HSE06 hybrid DFT predicts that GaIn₃As₃P (Pmm2) has a D_calc of 5.292 g/cm^3, an average nearest-neighbor distance of 2.525 Å, an a-axis length of 4.192 Å, a b of 8.433 Å, a c lattice constant of 5.947 Å and a mean P–neighbor distance (4 nearest neighbors) of 2.509 Å.